Calculated properties

## O vacancy with added Cl near the amorphous HfO2/amorphous InGa3Zn2O8 interface, in the amorphous InGa3Zn2O8, 0.7 Å away from interface 1
r²SCAN results
remark: one site in one model; a nearby site is lower; a lower state of another sort isn't counted; a lower structure may be missing; not checked against measurements
ΔE_pass relative to Cl2 molecules, EF at mid-gap of a-InGa3Zn2O8 (negative = exothermic): -0.41 eV
passivation reaction energy with HCl as source and 1/2 H2 as by-product, EF at mid-gap of amorphous InGa3Zn2O8 (negative if exothermic): 0.56 eV